With DFT (r2SCAN), we obtain for a free-standing (001) nanofilm (thickness 1.71 nm) of TaP (I41md, #109) (12-atomic-layer slab, asymmetrically terminated, topmost layer Ta) (remark: magnetic here, unlike the bulk, perhaps spuriously; functionals differ widely on its moments) a density of states at the Fermi level of 0.345 states/(eV atom). Calculations on an extra Cu atom in amorphous MgSiO3 (mean over cells' lowest sites) with r²SCAN+rVV10 on r²SCAN geometries (remark: not checked against measurements; a learned potential made the glass) yield a (2+/+) double donor level above the valence band of 0.34 eV and a (+/−) transition level above the valence band of 3.43 eV.